Computed values

## Mo3Si5C8 (#156)
HSE06 results
density of states within about 0.4 eV of the Fermi level: 0.213 states/eV per atom

## CoCu6Al7 (#10)
PBEsol results
volume: 12.6 Å³ per atom

## AuPd2Sn2 (#51)
PBEsol results
formation energy: -0.44 eV per atom

## Ag5Pt5Sn2 (#47)
rSCAN results
density of states within about 0.4 eV of the Fermi level: 0.434 states/eV per atom

## Mg3SiS2F6 (#164)
SevenNet-l3i5+D3(BJ) (machine-learned potential) results
volume: 12.3 Å³ per atom

## GdH3 (#194), +2% (0001) biaxial strain, out-of-plane dimension fixed
PBEsol results
mean distance to the nearest neighbour: 2.091 Å
shortest distance from H to its first shell of neighbours: 2.015 Å
longest distance from H to its first shell of neighbours: 2.514 Å

## Np2Rh2Sn (P4/mbm)
r2SCAN results
volume: 21.1 Å³ per atom

## C4H4As8 (#14), under an applied pressure of 4 GPa
PBEsol results
remark: doubtful: it relaxed to a cell whose proportions differ from the given one's by over 8%
volume: 14.6 Å³ per atom

## Mg3CdZn2S6 (#8)
r2SCAN results
formation energy: -1.28 eV per atom

## IrRh6Zn (#123)
HSE06 results
shear modulus (Hill average): 151.2 GPa
Young's modulus (Hill average): 382.3 GPa
elastic constant C11: 440.5 GPa
elastic constant C12: 188.3 GPa
elastic constant C13: 191.9 GPa
elastic constant C33: 405.5 GPa

## LiPtSn (F-43m)
MACE-MPA-0 (machine-learned potential) results
bulk modulus: 65 GPa

## Mg2PbZn2Te5 (I-4m2), on the lattice of Mg2CdZn2Te5
HSE06 results
calculated band gap: 1.69 eV

## Sr2ZnF6 (#139)
HSE06 results
median energy of the optical transitions: 16.34 eV

## AlB4N5 (I-4m2)
LDA results
remark: doubtful: it includes the strain energy of another functional's geometry
formation energy: -1.43 eV per atom

## ordered GeSe0.5Te0.5 (#6)
TPSS results
remark: doubtful: it includes the strain energy of another functional's geometry
energy relative to the R3m order with 40% unlike pairs: 3.921 meV/atom

## YAu2Zn5 (Immm), -1.5% biaxial strain in the (001) plane
r2SCAN results
density of states within about 0.2 eV of the Fermi level: 0.331 states/eV per atom
energy relative to the unstrained cell: 3.024 meV/atom
mean in-plane stress, positive in tension: -1.768 GPa

## Sc2HfZr3Zn6 (#107), -1% (001) biaxial strain
r2SCAN results
density of states within about 0.4 eV of the Fermi level: 0.663 states/eV per atom
energy relative to the unstrained cell: 0.670 meV/atom
mean in-plane stress, positive in tension: -0.727 GPa

## InBi (#129), +2.4% (110) biaxial strain
LDA results
remark: doubtful: the k-mesh, or the interpolation on it, may be too coarse
density of states within about 0.2 eV of the Fermi level: 0.238 states/eV per atom
mean Fermi velocity: 6.282 10⁵ m/s

## Ca2ZnO3 (#164)
mBEEF results
hole mass (harmonic mean over directions): 1.023 m_e

## RaAgSCl (#129)
rSCAN results
calculated smallest direct gap: 1.788 eV

## CdSnZn2Te4 (#39)
SevenNet-l3i5 (machine-learned potential) results
shear modulus (Hill average): 5.82 GPa
Young's modulus (Hill average): 16.34 GPa
highest zone-centre vibration of the computed cell: 178.1 cm⁻¹
energy relative to the I-4 order: 1.852 meV/atom
Poisson's ratio (Hill average): 0.404
longitudinal speed of sound in a polycrystal: 2.634 km/s

## Y2O3 (#206), fixed La2O3 cell
r2SCAN results
mean distance to the nearest neighbour: 2.336 Å
mean distance from the Y site to its 6 nearest neighbours: 2.429 Å

## Ba3CoC4 (#12)
r2SCAN results
remark: doubtful: two programs disagree under PBEsol
lattice constant c: 4.859 Å

## CrPt6Cu (#225)
MGGAC results
net magnetic moment: 0.44 μB per atom

## Ba2AgAuIn (#44)
PET-MAD-S 1.6 (machine-learned potential) results
shear modulus (Hill average): 13.79 GPa
Young's modulus (Hill average): 36.52 GPa
Poisson's ratio (Hill average): 0.325
longitudinal speed of sound in a polycrystal: 2.677 km/s
transverse speed of sound in a polycrystal: 1.364 km/s
elastic Debye temperature: 144.7 K

## Ca3Mg6Sb2PAs3 (#157)
HSE06 results
calculated smallest direct gap: 2.107 eV
hole mass (harmonic mean over directions): 0.281 m_e

## 21R-SiC, +4.5% [1-100]/[0001] shear strain
GFN1-xTB (tight binding) results
calculated smallest direct gap: 2.850 eV
experiment: unstrained SiC (3C, F-43m): smallest direct gap 6.0 eV (298 K)

## ordered Ca3As1.5P0.5 (#8)
r2SCAN results
calculated band gap: 1.22 eV

## Sb4Ta2O11 (#2), +3% (001) biaxial strain, out-of-plane dimension fixed
AK13 results
calculated band gap: 3.50 eV

## FeSbSe (P21/c), -1.2% biaxial strain in the (001) plane
PBEsol results
volume: 17.2 Å³ per atom

## BeHg3S4 (P-43m), at 2 GPa
PBEsol results
hole mass (harmonic mean over directions): 0.850 m_e
median energy of the optical transitions: 4.159 eV

## Mn4Ni (#87)
SevenNet-l3i5 (machine-learned potential) results
shear modulus (Hill average): 81.91 GPa
Young's modulus (Hill average): 224.2 GPa
elastic constant C11: 409.4 GPa
elastic constant C12: 252.8 GPa
elastic constant C13: 252.8 GPa
elastic constant C33: 285.8 GPa